First-principles data

compound	space group	system	functional	remark	result
(110)-oriented MgCu₂In surface	Fm3̄m, No. 225	11.1-Å-thick slab	PBEsol	-	D(E) averaged from about 0.2 eV below to about 0.2 eV above E_F 0.296 states/eV per atom
(101̄0)-oriented U₄ReOsAl₆ surface	P3̄m1, No. 164	9.0-Å-thick slab	r²SCAN	-	D(E) averaged from about 0.2 eV below to about 0.2 eV above E_F 0.978 states/eV per atom; DOS spin polarization near E_F 4.54 %; highest spin magnetic moment among all atomic sites 1.784 Bohr magnetons
(101̄0)-oriented La₂Pd₃Zn₆ surface	P6̄2m, No. 189	19.8-Å-thick slab	HSE06	-	D(E) averaged from about 0.2 eV below to about 0.2 eV above E_F 0.413 states/eV per atom
(110)-oriented W₄Pt₅Cu surface	P4/mmm, No. 123	7.7-Å-thick slab	LDA	-	D(E) averaged from about 0.2 eV below to about 0.2 eV above E_F 0.753 states/eV per atom
(110)-oriented ScAuAg surface	I4mm, No. 107	5.0-Å-thick slab	HSE06	-	D(E) averaged from about 0.2 eV below to about 0.2 eV above E_F 0.500 states/eV per atom
(100)-oriented BaNi₂SnSb surface	P4/nmm, No. 129	4.5-Å-thick slab	BEEF-vdW	-	D(E) averaged from about 0.2 eV below to about 0.2 eV above E_F 0.941 states/eV per atom
RuRh8	I4/mmm	(100) surface, 8.0 Å film	HSE06	-	D(E) averaged from about 0.2 eV below to about 0.2 eV above E_F 0.771 states/eV per atom
Ti₂ZnGe₃	Amm2, No. 38	-	LDA	-	D(E) averaged from about 0.2 eV below to about 0.2 eV above E_F 0.512 states/eV per atom
(110)-oriented Mg₂YNi surface	Cmcm, No. 63	11.1-Å-thick slab	PBEsol	-	D(E) averaged from about 0.2 eV below to about 0.2 eV above E_F 0.747 states/eV per atom
(101̄1)-oriented PtAu₂ surface	P3̄m1, No. 164	11.6-Å-thick slab	LDA	-	D(E) averaged from about 0.2 eV below to about 0.2 eV above E_F 0.478 states/eV per atom
TaAu5	C2/m	-	r2SCAN+SOC	-	D(E) averaged from about 0.2 eV below to about 0.2 eV above E_F 0.434 states/eV per atom
TaRu₃	P6₃/mmc, No. 194	-	PBEsol	-	D(E) averaged from about 0.2 eV below to about 0.2 eV above E_F 1.222 states/eV per atom
rock-salt ScSe	Fm-3m	(110) surface, 15.3 Å film	r2SCAN+D3(BJ)	-	D(E) averaged from about 0.2 eV below to about 0.2 eV above E_F 0.658 states/eV per atom
(101̄1)-oriented NiCu₂ surface	P3̄m1, No. 164	10.2-Å-thick slab	PBEsol	-	D(E) averaged from about 0.2 eV below to about 0.2 eV above E_F 0.692 states/eV per atom
(101̄0)-oriented IrAl₂ surface	P6̄2m, No. 189	18.4-Å-thick slab	HISS	-	D(E) averaged from about 0.2 eV below to about 0.2 eV above E_F 0.246 states/eV per atom
Pt2PdSn6	P-3m1	(10-10) surface, 11.8 Å film	LDA	-	D(E) averaged from about 0.2 eV below to about 0.2 eV above E_F 0.480 states/eV per atom
(010)-oriented SrCu₂In₅ surface	C2/m, No. 12	7.8-Å-thick slab	PBEsol	-	D(E) averaged from about 0.2 eV below to about 0.2 eV above E_F 0.502 states/eV per atom
(112̄0)-oriented TiNbMo surface	P3m1, No. 156	4.5-Å-thick slab	r2SCAN+D3(BJ)-ATM+SOC	-	D(E) averaged from about 0.2 eV below to about 0.2 eV above E_F 1.435 states/eV per atom
Ta2Nb	I4/mmm	(100) surface, 6.6 Å film	PBEsol	-	D(E) averaged from about 0.2 eV below to about 0.2 eV above E_F 1.304 states/eV per atom
MgPtIn	I4mm	(110) surface, 14.7 Å film	r²SCAN	-	D(E) averaged from about 0.2 eV below to about 0.2 eV above E_F 0.336 states/eV per atom
(100)-oriented Sc₂MoSi₂ surface	P4/mbm, No. 127	13.3-Å-thick slab	MS1	-	D(E) averaged from about 0.2 eV below to about 0.2 eV above E_F 0.677 states/eV per atom
(100)-oriented AuAl surface	Pnma, No. 62	6.2-Å-thick slab	r²SCAN	-	D(E) averaged from about 0.2 eV below to about 0.2 eV above E_F 0.299 states/eV per atom
Mg5Rh6Sn	Cmmm	(010) surface, 19.7 Å film	rev-vdW-DF2	doubtful	D(E) averaged from about 0.2 eV below to about 0.2 eV above E_F 0.499 states/eV per atom
V2ZnN	P63/mmc	-	HISS	-	D(E) averaged from about 0.2 eV below to about 0.2 eV above E_F 0.470 states/eV per atom